| formula | case | method | remark | reaction enthalpy at 298 K [eV] |
|---|---|---|---|---|
| reaction 2 Al(C2H5)3(g) + 1/2 [Cu(Me-amd)]2(g) → CuAl2(s) + CH3CHNCH3(g) + 6 C2H4(g) + HCN(g) + 7/2 H2(g) | Me-amd: N,N'-dimethylacetamidinate | CCSD(T) with measured sublimation enthalpies and rev-vdW-DF2's formation energy of the solid | - | 5.39 |
| reaction 2 Ni(PF3)4(g) + 3 Al(C2H5)3(g) → Ni2Al3(s) + 8 PF3(g) + 9 C2H4(g) + 9/2 H2(g) | - | ωB97M-V with measured sublimation enthalpies and rev-vdW-DF2's formation energy of the solid | this method missed its lab check | 6.54 |
| reaction Ti(N(CH3)2)3Cp(g) + SiH3N(CH3)2(g) → TiSi(s) + HN(CH3)2(g) + 3 CH3NCH2(g) + 5/2 C2H4(g) | - | CCSD(T) with measured sublimation enthalpies and rev-vdW-DF2's formation energy of the solid | - | 4.00 |
| reaction 1/3 Al(CH3)3(g) + 1/3 [CuCl]3(g) → Cu(s) + 1/3 AlCl3(g) + CH3(g) | - | ωB97M(2) with measured sublimation enthalpies | the same calculation in ωB97M-V missed its lab check | 0.84 |
| the reaction Ni(dmap)2(g) + Si2H6(g) → Ni(s) + 2 SiH3OCH(CH2N(CH3)2)(CH3)(g) | dmap: 1-dimethylamino-2-propoxide | CCSD(T) with measured sublimation enthalpies | - | -1.80 |
| reaction MoI4(g) + 12 SiH2Cl2(g) → MoSi2(s) + 8 SiHCl3(g) + 2 SiI2(g) + 8 H2(g) | - | ωB97M(2) with measured sublimation enthalpies and rev-vdW-DF2's formation energy of the solid | the same calculation in ωB97M-V missed its lab check | -1.44 |
| reaction of gaseous TaF5 with 13/4 SiH2Cl2(g) to give solid TaSi2, 5/4 SiF4(g) and 13/2 HCl(g) | - | ωB97M(2) with measured sublimation enthalpies and rev-vdW-DF2's formation energy of the solid | the same calculation in ωB97M-V missed its lab check | 1.88 |
| the reaction 3/2 Al(C2H5)3(g) + IrCl(CO)3(g) → IrAl(s) + 1/2 Al(C2H5)Cl2(g) + 2 C2H4(g) + 2 C2H6(g) + 3 CO(g) | - | CCSD(T) with measured sublimation enthalpies and rev-vdW-DF2's formation energy of the solid | - | -1.53 |
| reaction 5 MoCl5(g) + 34/3 SiH3CH3(g) → Mo5Si3(s) + 25/3 SiCl3CH3(g) + 31/2 H2(g) + 3 CH4(g) | - | CCSD(T) with measured sublimation enthalpies and rev-vdW-DF2's formation energy of the solid | - | -31.36 |
| net deposition reaction 5Ti(CH3)Cl3(g) + 11Si2H6(g) = Ti5Si3(s) + 15SiH3Cl(g) + 4SiH4(g) + 5CH4(g) | - | CCSD(T) with measured sublimation enthalpies and rev-vdW-DF2's formation energy of the solid | - | -7.10 |
| reaction 2 Ni(iPr-dad)2(g) + 1/2 Si2Cl6(g) → Ni2Si(s) + 4 CH3CN(g) + 6 C2H4(g) + 4 C2H2(g) + 4 HCN(g) + 13/2 H2(g) + 3 HCl(g) | iPr-dad: 1,4-diisopropyl-1,4-diazabutadiene | ωB97M-V with measured sublimation enthalpies and rev-vdW-DF2's formation energy of the solid | this method missed its lab check | 22.29 |
| reaction 3 Al(CH3CH(CH2)CH3)3(g) + Ni(CH2CHCH2)Cp(g) → NiAl(s) + Al(CH3CH(CH2)CH3)2Cp(g) + Al(CH3CH(CH2)CH3)2(CH2CHCH2)(g) + 5 CH3C(CH2)CH3(g) + 5/2 H2(g) | - | CCSD(T) with measured sublimation enthalpies and rev-vdW-DF2's formation energy of the solid | - | 1.56 |